Computed values

InAgSbSe4 [Imma]; r2SCAN+rVV10; EFG Vzz (Sb): 1.85 ×10²¹ V/m²; antimony electric field gradient (EFG) asymmetry parameter: 0.53; magnitude of the Sb quadrupole coupling constant: 24.2 MHz; highest zero-field quadrupole resonance frequency of the Sb nuclei: 6.92 MHz
Cs2HgCl2F2 [I4/mmm]; r2SCAN+rVV10; EFG Vzz (Cs): 4.12 ×10²¹ V/m²; cesium electric field gradient (EFG) asymmetry parameter: 0.00; magnitude of the Cs quadrupole coupling constant: 0.342 MHz; highest zero-field quadrupole resonance frequency of the Cs nuclei: 0.073 MHz; EFG Vzz (Cl): 14.3 ×10²¹ V/m²; chlorine electric field gradient (EFG) asymmetry parameter: 0.00
AlRu2Si [P4/mmm]; r²SCAN; EFG Vzz (Ru): -2.10 ×10²¹ V/m²; ruthenium electric field gradient (EFG) asymmetry parameter: 0.17; magnitude of the Ru quadrupole coupling constant: 23.4 MHz; highest zero-field quadrupole resonance frequency of the Ru nuclei: 6.97 MHz; EFG Vzz (Al): -0.93 ×10²¹ V/m²; aluminum electric field gradient (EFG) asymmetry parameter: 0.00
La4NaSe5 [I4/m]; r2SCAN+rVV10; EFG Vzz (Na): -0.13 ×10²¹ V/m²; sodium electric field gradient (EFG) asymmetry parameter: 0.00; magnitude of the Na quadrupole coupling constant: 0.338 MHz; highest zero-field quadrupole resonance frequency of the Na nuclei: 0.169 MHz; EFG Vzz (La): -0.32 ×10²¹ V/m²; lanthanum electric field gradient (EFG) asymmetry parameter: 0.88
Rh2NdGe2 [I4/mmm]; r²SCAN; EFG Vzz (Rh): -2.52 ×10²¹ V/m²; rhodium electric field gradient (EFG) asymmetry parameter: 0.00; EFG Vzz (Ge): 5.30 ×10²¹ V/m²; germanium electric field gradient (EFG) asymmetry parameter: 0.00; magnitude of the Ge quadrupole coupling constant: 25.1 MHz; highest zero-field quadrupole resonance frequency of the Ge nuclei: 4.19 MHz
CsPb2VBr8 [P-1]; r2SCAN+U+rVV10; EFG Vzz (V): -8.55 ×10²¹ V/m²; vanadium electric field gradient (EFG) asymmetry parameter: 0.05; magnitude of the V quadrupole coupling constant: 10.7 MHz; highest zero-field quadrupole resonance frequency of the V nuclei: 2.30 MHz
CdC2O4 [P21/c]; r²SCAN; EFG Vzz (Cd): -10.4 ×10²¹ V/m²; cadmium electric field gradient (EFG) asymmetry parameter: 0.63; EFG Vzz (C): 3.92 ×10²¹ V/m²; carbon electric field gradient (EFG) asymmetry parameter: 0.33
NiNbHf2 [P4/mmm]; r²SCAN; EFG Vzz (Hf): 2.69 ×10²¹ V/m²; hafnium electric field gradient (EFG) asymmetry parameter: 0.00; magnitude of the Hf quadrupole coupling constant: 219 MHz; highest zero-field quadrupole resonance frequency of the Hf nuclei: 47.0 MHz; EFG Vzz (Nb): 4.05 ×10²¹ V/m²; niobium electric field gradient (EFG) asymmetry parameter: 0.00
Zn9Cu2Sc [I41/amd]; r²SCAN; EFG Vzz (Sc): -0.38 ×10²¹ V/m²; scandium electric field gradient (EFG) asymmetry parameter: 0.00; magnitude of the Sc quadrupole coupling constant: 2.02 MHz; highest zero-field quadrupole resonance frequency of the Sc nuclei: 0.434 MHz; EFG Vzz (Cu): 1.87 ×10²¹ V/m²; copper electric field gradient (EFG) asymmetry parameter: 0.53
InPt2SrSi [P4/nmm]; r²SCAN; EFG Vzz (Sr): 4.04 ×10²¹ V/m²; strontium electric field gradient (EFG) asymmetry parameter: 0.00; magnitude of the Sr quadrupole coupling constant: 29.8 MHz; highest zero-field quadrupole resonance frequency of the Sr nuclei: 4.96 MHz; EFG Vzz (In): -5.05 ×10²¹ V/m²; indium electric field gradient (EFG) asymmetry parameter: 0.00
SrAg6P2 [P4/mmm]; r²SCAN; EFG Vzz (Sr): 1.11 ×10²¹ V/m²; strontium electric field gradient (EFG) asymmetry parameter: 0.00; magnitude of the Sr quadrupole coupling constant: 8.18 MHz; highest zero-field quadrupole resonance frequency of the Sr nuclei: 1.36 MHz; EFG Vzz (P): 8.63 ×10²¹ V/m²; phosphorus electric field gradient (EFG) asymmetry parameter: 0.00
V4ThO12 [I41/acd]; r²SCAN; EFG Vzz (Th): -19.0 ×10²¹ V/m²; thorium electric field gradient (EFG) asymmetry parameter: 0.23; magnitude of the Th quadrupole coupling constant: 1426 MHz; highest zero-field quadrupole resonance frequency of the Th nuclei: 423 MHz; EFG Vzz (V): -2.83 ×10²¹ V/m²; vanadium electric field gradient (EFG) asymmetry parameter: 0.61
YbPdC2O6 [P-1]; r²SCAN; EFG Vzz (C): 2.76 ×10²¹ V/m²; carbon electric field gradient (EFG) asymmetry parameter: 0.28
YAgRbCl6 [C2]; r2SCAN+rVV10; EFG Vzz (Rb): -1.67 ×10²¹ V/m²; rubidium electric field gradient (EFG) asymmetry parameter: 0.15; magnitude of the Rb quadrupole coupling constant: 5.38 MHz; highest zero-field quadrupole resonance frequency of the Rb nuclei: 2.70 MHz; EFG Vzz (Ag): -9.49 ×10²¹ V/m²; silver electric field gradient (EFG) asymmetry parameter: 0.03
CoSbAsO6 [P-31c]; r2SCAN+U; EFG Vzz (O): -12.4 ×10²¹ V/m²; oxygen electric field gradient (EFG) asymmetry parameter: 0.51; magnitude of the O quadrupole coupling constant: 7.67 MHz; highest zero-field quadrupole resonance frequency of the O nuclei: 2.20 MHz
Sr3InO [C2/c]; r2SCAN+rVV10; EFG Vzz (In): 8.80 ×10²¹ V/m²; indium electric field gradient (EFG) asymmetry parameter: 0.23; magnitude of the In quadrupole coupling constant: 164 MHz; highest zero-field quadrupole resonance frequency of the In nuclei: 27.3 MHz; EFG Vzz (O): 2.18 ×10²¹ V/m²; oxygen electric field gradient (EFG) asymmetry parameter: 0.04
Pt3Pd [I4/mmm]; r²SCAN; EFG Vzz (Pd): 0.49 ×10²¹ V/m²; palladium electric field gradient (EFG) asymmetry parameter: 0.00; magnitude of the Pd quadrupole coupling constant: 7.90 MHz; highest zero-field quadrupole resonance frequency of the Pd nuclei: 2.37 MHz
YSc2Ga [Cmcm]; r²SCAN; EFG Vzz (Ga): 7.39 ×10²¹ V/m²; gallium electric field gradient (EFG) asymmetry parameter: 0.16; magnitude of the Ga quadrupole coupling constant: 30.5 MHz; highest zero-field quadrupole resonance frequency of the Ga nuclei: 15.3 MHz
Ga3RuNi2 [P4/mmm]; r²SCAN; EFG Vzz (Ni): -1.88 ×10²¹ V/m²; nickel electric field gradient (EFG) asymmetry parameter: 0.00; magnitude of the Ni quadrupole coupling constant: 7.36 MHz; highest zero-field quadrupole resonance frequency of the Ni nuclei: 3.68 MHz; EFG Vzz (Ru): 2.74 ×10²¹ V/m²; ruthenium electric field gradient (EFG) asymmetry parameter: 0.00
AuLiCs2Cl6 [I4/mmm]; r2SCAN+rVV10; EFG Vzz (Cs): 2.81 ×10²¹ V/m²; cesium electric field gradient (EFG) asymmetry parameter: 0.00; magnitude of the Cs quadrupole coupling constant: 0.233 MHz; highest zero-field quadrupole resonance frequency of the Cs nuclei: 0.050 MHz; EFG Vzz (Li): -0.33 ×10²¹ V/m²; lithium electric field gradient (EFG) asymmetry parameter: 0.00
SrBa2PoO6 [R-3]; r²SCAN; EFG Vzz (Ba): 6.45 ×10²¹ V/m²; barium electric field gradient (EFG) asymmetry parameter: 0.00; magnitude of the Ba quadrupole coupling constant: 36.8 MHz; highest zero-field quadrupole resonance frequency of the Ba nuclei: 18.4 MHz; EFG Vzz (Sr): 2.82 ×10²¹ V/m²; strontium electric field gradient (EFG) asymmetry parameter: 0.00
Re6Eu2S11 [R-3c]; r²SCAN; EFG Vzz (Eu): -8.82 ×10²¹ V/m²; europium electric field gradient (EFG) asymmetry parameter: 0.00; magnitude of the Eu quadrupole coupling constant: 193 MHz; highest zero-field quadrupole resonance frequency of the Eu nuclei: 57.8 MHz; EFG Vzz (Re): 9.73 ×10²¹ V/m²; rhenium electric field gradient (EFG) asymmetry parameter: 0.48
Zn5Mn [Cm]; r²SCAN; EFG Vzz (Mn): -2.83 ×10²¹ V/m²; manganese electric field gradient (EFG) asymmetry parameter: 0.66; magnitude of the Mn quadrupole coupling constant: 22.6 MHz; highest zero-field quadrupole resonance frequency of the Mn nuclei: 6.33 MHz
SnInHf4C2 [P-6m2]; r²SCAN; EFG Vzz (C): 0.14 ×10²¹ V/m²; carbon electric field gradient (EFG) asymmetry parameter: 0.00
Nb6P2N [C2/m]; r²SCAN; EFG Vzz (P): 1.45 ×10²¹ V/m²; phosphorus electric field gradient (EFG) asymmetry parameter: 0.11; EFG Vzz (N): -0.35 ×10²¹ V/m²; nitrogen electric field gradient (EFG) asymmetry parameter: 0.20; magnitude of the N quadrupole coupling constant: 0.172 MHz; highest zero-field quadrupole resonance frequency of the N nuclei: 0.138 MHz
In2Zn3Pd4 [C2/m]; r²SCAN; EFG Vzz (In): 6.63 ×10²¹ V/m²; indium electric field gradient (EFG) asymmetry parameter: 0.47; magnitude of the In quadrupole coupling constant: 124 MHz; highest zero-field quadrupole resonance frequency of the In nuclei: 20.3 MHz
C10H10ClNO [P21]; r2SCAN+rVV10; EFG Vzz (O): 15.1 ×10²¹ V/m²; oxygen electric field gradient (EFG) asymmetry parameter: 0.42; magnitude of the O quadrupole coupling constant: 9.34 MHz; highest zero-field quadrupole resonance frequency of the O nuclei: 2.71 MHz; EFG Vzz (N): -2.74 ×10²¹ V/m²; nitrogen electric field gradient (EFG) asymmetry parameter: 0.50
NpBaLiTe3 [Cmcm]; r2SCAN+rVV10; EFG Vzz (Li): -0.03 ×10²¹ V/m²; lithium electric field gradient (EFG) asymmetry parameter: 0.09; magnitude of the Li quadrupole coupling constant: 0.029 MHz; highest zero-field quadrupole resonance frequency of the Li nuclei: 0.015 MHz; EFG Vzz (Ba): -3.18 ×10²¹ V/m²; barium electric field gradient (EFG) asymmetry parameter: 0.54
Ag3SeS [P-1]; r²SCAN; EFG Vzz (Se): -9.85 ×10²¹ V/m²; selenium electric field gradient (EFG) asymmetry parameter: 0.29; EFG Vzz (S): -5.13 ×10²¹ V/m²; sulfur electric field gradient (EFG) asymmetry parameter: 0.20; magnitude of the S quadrupole coupling constant: 8.61 MHz; highest zero-field quadrupole resonance frequency of the S nuclei: 4.33 MHz
Nb3Ge [P42/n]; r²SCAN; EFG Vzz (Ge): 4.66 ×10²¹ V/m²; germanium electric field gradient (EFG) asymmetry parameter: 0.10; magnitude of the Ge quadrupole coupling constant: 22.1 MHz; highest zero-field quadrupole resonance frequency of the Ge nuclei: 3.68 MHz
Al2SrAs2O7 [R32]; r²SCAN; EFG Vzz (Sr): -2.47 ×10²¹ V/m²; strontium electric field gradient (EFG) asymmetry parameter: 0.00; magnitude of the Sr quadrupole coupling constant: 18.2 MHz; highest zero-field quadrupole resonance frequency of the Sr nuclei: 3.03 MHz; EFG Vzz (Al): -1.56 ×10²¹ V/m²; aluminum electric field gradient (EFG) asymmetry parameter: 0.00
C6H14N8O4S2 [C2/c]; r2SCAN+rVV10; EFG Vzz (S): 21.2 ×10²¹ V/m²; sulfur electric field gradient (EFG) asymmetry parameter: 0.59; magnitude of the S quadrupole coupling constant: 35.6 MHz; highest zero-field quadrupole resonance frequency of the S nuclei: 18.8 MHz